At the r²SCAN level, Al2Si2O7 [C2/m] shows a static ε_r of 12.2. At the MACE-MPA-0 (machine-learned potential) level, CsZnAs [P-6m2] shows a c44 of 10.19 GPa, a Voigt-Reuss-Hill Poisson ratio ν_VRH of 0.236, a longitudinal sound velocity v_l (polycrystalline) of 3.151 km s⁻¹, a polycrystalline transverse sound velocity of 1.851 km s⁻¹ and an elastic-constant Debye temperature T_D of 192.5 K. According to MACE-MPA-0 (machine-learned potential), YVOSe2 [C2/m] (under 2.5 GPa pressure) has a lowest optical phonon frequency at Γ (imaginary shown as negative) of 68.70 cm⁻¹. At the DFT-LDA level, ScTaN2 [P63/mmc] shows a DOS within ~0.2 eV of E_F of 0.025 states/eV per atom. According to DFT-LDA, Sc3AsS2Se4 [Cm] (remark: doubtful) has a hole conductivity effective mass (directional harmonic mean) of 0.694 m_e. At the HSE level, ZnMoO4 [P2/c] shows a computed band gap of 3.55 eV. Measurements on it find a band gap of 3.22 eV (wolframite). At the r²SCAN level, TiCuAl [Imma] shows a lowest optical phonon frequency at Γ (imaginary shown as negative) of 123.3 cm⁻¹. At the SevenNet-0 (machine-learned potential) level, AgNaSn2F6 [R3] shows a lowest optical phonon frequency at Γ (imaginary shown as negative) of 57.72 cm⁻¹. According to PET-OMat-S (machine-learned potential), Zr3TiTa4Si4 [I4mm] has an E_f of -0.63 eV per atom. According to DFT-LDA, Al2In3Ga3N8 [P3m1] has a computed smallest direct gap of 0.384 eV. At the PET-MAD-S 1.6 (machine-learned potential) level, AgCu2 [I4/mcm] shows a lowest optical phonon frequency at Γ (imaginary shown as negative) of -60.37 cm⁻¹. According to r²SCAN+rVV10, Na2LaO6I [R-3] ((11-20) in-plane biaxial strain of -2%) has a strain energy of 6.470 meV atom⁻¹ and an average in-plane stress (tensile positive) of -3.896 GPa. According to HSE06+D3(BJ), InAlO3 [Cmc21] has an E_f of -2.32 eV per atom. According to r²SCAN+D3(BJ)-ATM+SOC, TaZrCN [Pmm2] has a V/N of 11.5 Å³ per atom. According to r²SCAN, BaCaPBr [R3m] (remark: doubtful) has a hole conductivity effective mass (directional harmonic mean) of 0.980 m_e. According to PET-OMat-S (machine-learned potential), Y3LuZn2In2 [P-4m2] has a V/N of 24.5 Å³ per atom. At the GGA-PBEsol level, Mo6GeSi [Pm-3] shows an E_f of -0.29 eV per atom. According to r²SCAN, LiInAs [P-3m1] has a computed band gap of 0.29 eV. According to SCAN, ZrPdGe [P-6m2] has a DOS within ~0.2 eV of E_F of 0.381 states/eV per atom and a ⟨v_F⟩ of 5.260 10⁵ m/s. According to HSE, zinc-blende SiGe [F-43m] has a computed band gap of 1.09 eV. As measured, Si0.5Ge0.5 (alloy, amorphous) has an optical gap of 1.45 eV (film, hydrogenated a-Si,Ge:H, about 50 at.% Ge, glow discharge, Tauc plot). According to r²SCAN, Ta2NbSi [Ama2] has a DOS within ~0.4 eV of E_F of 0.917 states/eV per atom and an ω_max(Γ) of the simulation cell of 267.4 cm⁻¹. At the PBEsol0 level, La2CrMoO8 [C2] (+2% uniaxial deformation along [001]) shows a largest atomic spin magnetic moment of 1.855 μB. According to r²SCAN, Pb2Si2CGe3 [Cm] has a DOS within ~0.4 eV of E_F of 0.133 states/eV per atom and an ω_max(Γ) of the simulation cell of 682.0 cm⁻¹. At the MACE-MPA-0 (machine-learned potential) level, SnGe7Si4 [P1] ((001) in-plane biaxial strain of -1.6%) (remark: without LO-TO splitting) shows a highest Γ-point phonon frequency of 412 cm⁻¹. At the r²SCAN level, Cd4S3Te [Cm] (-1.5% uniaxial deformation along [100]) shows a strain energy of 0.834 meV atom⁻¹ and a uniaxial tensile stress (negative in compression) of -0.636 GPa. According to HISS, Sr2InO3F [P4/nmm] has a lowest optical phonon frequency at Γ (imaginary shown as negative) of -44.28 cm⁻¹. According to r²SCAN, InAl3P2SbAs [Cm] has a hole conductivity effective mass (directional harmonic mean) of 0.305 m_e, an ω_max(Γ) of the simulation cell of 389.8 cm⁻¹ and an excess enthalpy over a mechanical mixture of Cmm2 InAl3P2Sb2 and Cmm2 InAl3P2As2 of 12.47 meV atom⁻¹. According to r²SCAN, Zr2TiGa [P4/mmm] has a V/N of 19.1 Å³ per atom. According to r²SCAN, Li3UO4 [I4/mmm] has a V/N of 10.4 Å³ per atom. At the PET-OMat-S (machine-learned potential) level, CdZn2S2Se [Imm2] shows an E_f of -0.72 eV per atom. At the HSE12 level, Co3CuN [Pm-3m] (remark: without LO-TO splitting) shows a highest Γ-point phonon frequency of 689 cm⁻¹. According to r²SCAN, Ta2CoAl3 [R-3m] (at 10 GPa) has a cell length a of 4.977 Å, a c-axis lattice parameter of 11.61 Å, a density of 10.04 g/cm^3, a ⟨d_NN⟩ of 2.552 Å, a min. Ta–1NN distance of 2.834 Å and a longest Ta–neighbour distance in the first coordination sphere of 3.047 Å.